DFT results

When the C-Ge pair (C_N–Ge_Al) in wurtzite aluminium nitride (P63mc, No. 186) (charge state 0, Cs symmetry) is calculated with DFT-r2SCAN, the carbon–germanium bond distance in the defect center is 1.847 Å and the total spin moment m_spin is 0 μ_B.